{"formula": "silver indium telluride(11-20) surface", "sg": "R3m", "case": "t_film = 4.7 Å", "xc": "DFT (PBEsol)", "remark": "doubtful: it includes the strain energy of another functional's geometry", "surface energy [J/m²]": 0.23}